Calculated properties

Calculations on the gas-phase reaction HF + SiCl(OSiH3)3 → HCl + SiF(OSiH3)3 (second reactant: a molecular model of a chloride; surface modeled: silica) with PBE0-D3(BJ)//ωB97X-D3(BJ) (remark: not checked against measurements) yield an enthalpy barrier at 298 K with respect to the free reactants on the singlet potential energy surface of 104.0 kJ/mol.
Calculations on the gas-phase reaction Ru(C2H5)Cp(CO) + Si(OH)(CH3)(OSiH3)2 → RuH(OSi(CH3)(OSiH3)2)(C2H5)Cp(CO) (second reactant: a molecular model of a silanol beside a methyl; surface modeled: a low-k organosilicate) with PW6B95-D3(BJ)//ωB97X-D3(BJ) (remark: not checked against measurements) yield an enthalpy barrier at 298 K with respect to the free reactants on the singlet potential energy surface of 77.8 kJ/mol.